First-principles data

Crystal  Symmetry  Case  Theory  Remark  Result
amorphous In-Ga oxide (In:Ga = 1:5)  -  In atom (bonded to 5 O; to 6 O without the defect; 2.55 Å from the defect) at an O vacancy holding two H (charge +2; as one H on metal and a hydroxyl; the missing O was bonded to 1 In and 3 Ga; nearest metals Ga at 1.9 Å, Ga at 2.2 Å, Ga at 2.3 Å, In at 2.5 Å and Ga at 3.6 Å)  r²SCAN  such values missed their lab check, which had only other elements; a learned potential made the glass  C_Q (e²qQ/h) of ¹¹⁵In -150 MHz; η (EFG) 0.73
Al  Fm-3m  open step along [11-2] on the (111) surface, unreconstructed, one layer high, from the vicinal (132) surface with terraces 5.7 Å wide  PBEsol  rough, as it depends on the slab's thickness; such dipoles came out smaller than the few measured ones  step-induced dipole moment μ per edge repeat (μ > 0 lowers the work function) -0.062 D
c-Si  -  Nb interstitial (Nb_{i}), net spin 1 μB at charge 0 and 0 μB at charge -1  DD-r²SCAN  -  mass-weighted displacement ΔQ between charge states 0 and -1 0.95 amu^½ Å; maximum atomic displacement between charge states 0 and -1 0.06 Å
a-In–Ga–Zn–O with cation ratio In:Ga:Zn = 1:1:2  -  O atom (bonded to 1 In, 1 Ga and 2 Zn; 3.55 Å from the defect) at interstitial H (charge -1; as a hydroxyl; nearest metals Zn at 2.3 Å, Zn at 2.5 Å, Zn at 2.6 Å, In at 2.9 Å and Zn at 2.9 Å)  HSE06 on r²SCAN geometries  such values missed their lab check; a learned potential made the glass; it may ionize in a larger cell; metals trap two of the electrons, and in HSE06 such forms are almost never as stable as charge +1; includes a lasting rearrangement of the glass; the sign means little, as η is near 1  ¹⁷O QCC (C_Q) 2.27 MHz
decomposition of surface-bound CH3NH2 to surface-bound CH3 and NH2 on aluminum-terminated Al3Ta(110)  -  -  r²SCAN+rVV10//rev-vdW-DF2  not checked against measurements  surface reaction energy ΔE, each adsorbate in its own cell -0.81 eV
CH3N adsorbed on the Co/Si-terminated CoSi2(110) surface  -  -  rev-vdW-DF2  this method missed its lab check  ΔE_form with CH4, NH3 and H2 gases as the energy reference 0.09 eV
non-defect Zr-O bond near the interface of a-SiO2 covered by a-ZrO2  -  2.1 Å into the amorphous ZrO2 from interface 1, total charge 0, reaction: Zr-O + H2O → Zr-OH + H-O  r²SCAN  one path at one site in one model; the bonds that change differ from those named; an end point may not be fully relaxed; may include a change elsewhere in the stack; more than one step, with one saddle converged; not checked against measurements  ETS − E(site⁰) − E(H2O, gas) 1.16 eV
the gas-phase dissociative electron attachment e⁻ + GeMe(OH) → GeMe + OH⁻  -  -  PBE0-D3(BJ)//ωB97X-D3(BJ)  not checked against measurements  thermodynamic energy threshold E_thr at 0 K 2.69 eV